Calculated properties

wurtzite GaN (P63mc), B on Ga's site next to a vacancy of N | DFT (r2SCAN) | trap level E$_t$ − E$_v$ (3+/+): 0.16 eV